First-principles data

Zr2Pt2AlSb in I-42d; r²SCAN; lowest ω_opt(Γ) (< 0 if imaginary) 98.09 cm-1
BaIrTe in P6̄m2, hexagonal; DFT-LDA; lowest ω_opt(Γ) (< 0 if imaginary) 65.08 cm-1
CsSiTe₃ in P1̄, triclinic; HISS+SOC; lowest ω_opt(Γ) (< 0 if imaginary) 29.76 cm-1
ordered Ba₀.₅Ca₀.₅As in P6̄m2, hexagonal; SG4; lowest ω_opt(Γ) (< 0 if imaginary) 93.91 cm-1